4H-silicon carbide, Ni_Si center, 4H polytype, charge +1, spin 1/2, on the hexagonal site of Si, about Cs symmetry, nucleus: C with 4 Si at 1.88 to 1.89 Å, 4.75 Å from the atom with the most spin; r2SCAN on HSE06 geometries (remark: in a test radical the isotropic part was over 25% off the all-electron value); isotropic ¹³C hyperfine coupling a: 9.80 MHz; axial ¹³C hyperfine coupling b (A∥ = a + 2b): 2.45 MHz